Computed values

formula	symmetry	case	method	remark	result
amorphous In-Ga-Zn oxide (In:Ga:Zn = 3:1:2)	-	O atom (of those within 4 Å) whose 1s level changes most at an O vacancy holding one H (charge -1; with two electrons trapped on metals)	HSE06 ΔSCF on r²SCAN geometries	not checked against measurements; a learned potential made the glass; without the cell's charged background, about 0.2 eV higher per unit of positive charge; most sites may ionize in a larger cell; some sites include a lasting rearrangement of the glass; most sites are probably less stable than at charge +1	core-level O 1s binding-energy shift (relative to its element's mean in the defect-free film, mean over 10 sites) -0.44 eV; core-level O 1s binding-energy shift (relative to its element's mean in the defect-free film, lowest of 10 sites) -0.93 eV; core-level O 1s binding-energy shift (relative to its element's mean in the defect-free film, highest of 10 sites) 0.71 eV
unimolecular decomposition of WOS(g) to WS(g) and O(g)	-	-	CCSD(T)//ωB97X-D3(BJ)	not checked against measurements; some of this molecule's thresholds have a large triples correction; a ground state's spin is unsure	bond dissociation energy at 0 K 6.95 eV
dissociative electron attachment to gas-phase BF(OH)2 yielding F⁻ and B(OH)2	-	-	B2GP-PLYP-D3(BJ)//ωB97X-D3(BJ)	not checked against measurements	thermochemical threshold energy at 0 K 3.81 eV
6-atom tantalum nucleus on the clean monoclinic HfO2(-111) surface	-	putative global minimum, unreacted with the surface	r²SCAN+rVV10	this method missed its lab check	energy per atom relative to the bulk metal 2.24 eV; binding energy per atom against free atoms (positive if bound) 6.06 eV; energy to split into adsorbed clusters of 3 and 3 atoms 2.98 eV
clean MgO(100)	-	reaction Mg* + TiCl4(g) → [1 Ti in Mg's place, with 2 Cl adsorbed]* + MgCl2(g) at a top Mg atom (originally bonded to 5 O), surface unit cell of 1.41 nm²	RPBE//r²SCAN+rVV10	not checked against measurements	reaction energy of the conversion -0.08 eV
hydroxylated monoclinic ZrO2(-111), with 4.5 bridging OH per nm²	-	reaction O-H* + Zr(NMe2)4 → O-Zr(NMe2)3* + HNMe2 (Zr(NMe2)4 = tetrakis(dimethylamido)zirconium) at a full inhibitor layer of (dimethylamino)trimethylsilane (bound by SiMe3(NMe2) + H* → SiC3H9* + C2H7N; 3.0 per nm²), less one molecule per cell,, 1.33 nm² cell, gas at 10 Pa	transition-state theory on r²SCAN+rVV10	not checked against measurements; a higher saddle may lie on the way; an unconfirmed saddle; with estimated vibrations	Arrhenius activation energy of the reaction from the adsorbed state (250 °C) 0.54 eV; log10 of the prefactor of the reaction from the adsorbed state in s⁻¹ (250 °C) 13.1; log10 of the rate constant of the reaction from the adsorbed state in s⁻¹ (250 °C) 7.8; log10 of the reverse rate constant in s⁻¹ (250 °C) 5.0; log10 of the reaction probability per collision (250 °C) -4.5
the aqueous cleavage of the Si-H bond of Si(OSiH3)(SiH3)2-H (a cluster model of silicon's native oxide) by HF	-	3 further explicit waters, etchant at 1 mol/L, associative path	r²SCAN-D4/SMD//B3LYP-D4	this method missed its lab check	Gibbs energy barrier at 25 °C (largest rise from the reactants or any minimum reached first) 57.1 kJ/mol; log10 of the Eyring rate per bond in s⁻¹ (25 °C, 1 mol/L of etchant) 2.8
orthorhombic YOsB2	Pnma, No. 62	r2SCAN cell and atomic positions, with c > a > b	HSE06	-	ballistic conductance per area (across the (001) plane) 0.157 ×10¹⁵ S/m²; ballistic conductance per area (across the (100) plane) 0.195 ×10¹⁵ S/m²; ballistic conductance per area (across the (010) plane) 0.161 ×10¹⁵ S/m²; ballistic conductance per area (across the (110) plane) 0.179 ×10¹⁵ S/m²; ballistic conductance per area (across the (101) plane) 0.167 ×10¹⁵ S/m²; ballistic conductance per area (across the (011) plane) 0.162 ×10¹⁵ S/m²
loss of one H atom from adsorbed CH2N to the surface, forming HCN* and H*, on Si-terminated WSi2(112) in the tetragonal phase	-	-	harmonic transition-state theory on RPBE//rev-vdW-DF2	the surface itself rearranges; the barrier may be too low, as DFT didn't follow the whole path	log10 of the backward rate constant in s⁻¹ (300 °C, per site at unit coverages) 3.4
HNMe2 adsorbed on α-cristobalite SiO2(101) with 2.4 OSiMe3 and 2.4 OH per nm²	-	coverage 0.61 per nm², intact	CCSD(T)-corrected RPA+rSE//r²SCAN+rVV10	not checked against measurements; distant slab atoms move, so it may depend on the cell's size; one of several forms of this termination	adsorption energy (negative if bound) -0.62 eV
atomic H adsorbed on Rh(111) precovered with 23.5 B per nm²	-	1.57 nm² cell	rev-vdW-DF2	the layer has a lower arrangement that the search missed; the search may have missed a lower arrangement of the layer	net Bader charge on the adsorbate -0.51 e; work function change on adsorption 0.02 eV; highest harmonic wavenumber of the adsorbate 2442 cm-1
Si(100)-(2×1), with one H on each dimer atom, after adsorbing 0.8 HCl per nm²	-	1.18 nm² cell	r²SCAN+rVV10	a rebuilt layer, which a real surface needn't reach; this method missed its lab check on level shifts	highest occupied level of the slab (relative to vacuum) -5.44 eV; lowest unoccupied level of the slab (relative to vacuum) -3.97 eV